Calculated properties

Task: estimate the r²SCAN+U result for MgNiCo2O6 [P-1].
Answer: size of the Ni NMR quadrupolar coupling C_Q 7.98 MHz, highest Ni NQR frequency 4.23 MHz, principal EFG component V_zz at the Co site -13.8 ×10²¹ V/m², asymmetry parameter of the electric field gradient at Co 0.34, size of the Co NMR quadrupolar coupling C_Q 140 MHz and highest Co NQR frequency 29.6 MHz